Formula	Symmetry	Case	Functional	Remark	Result
Tl4IrS4	C2/m	-	DFT-HSE06	-	electronic density of states near the Fermi level (within about 0.2 eV) 0.353 states/eV per atom
SbAsTe₃	Pm	ordered Pm structure with 67% unlike-atom pairs	DFT-r2SCAN	doubtful: the gap is so narrow that the bands may be crossed or inverted	calculated band gap 0.1 eV
TaPt₆Sb	P4/mmm	-	DFT-r2SCAN	-	electronic density of states near the Fermi level (within about 0.2 eV) 0.641 states/eV per atom
Mn₂Co₂PtNi₃	C2/m	-	DFT-PBEsol	not the ground state	formation energy per atom 0.0 eV per atom